Compound; Case; Theory; Remark; Segregation energy at the most favourable site relative to the corresponding bulk Al3Sc site, negative if bound [eV]
Mg_Sc at the Σ11 (113)[1-10] STGB in L1₂ Al3Sc; areal solute density 0.9 atoms/nm²; DFT-r2SCAN; not checked against measurements; -0.67